First-principles data

We ran a mean-field microkinetic model on rev-vdW-DF2 (worse than guessing on published processes) on thermal ALD of TiSi2 on Si-terminated C54-TiSi2(111) from Ti(CH3CH(CH3)O)4, then SiH2Cl2 (doses: 10 Pa for 2 s then 100 Pa for 10 s, with 5 s purges) (remark: this model missed its lab check; the model has no sink for the precursor's carbon, so any that stays limits growth; saturation is unsure, as dense layers rebuild the surface; no growth of TiSi2, with solid SiC favoured; that may be false, as this functional puts deposition too far uphill; not yet steady) and found that its net Si growth per cycle (100 °C) is 0.00 atoms/nm² and its net Ti growth per cycle (100 °C) is 0.00 atoms/nm².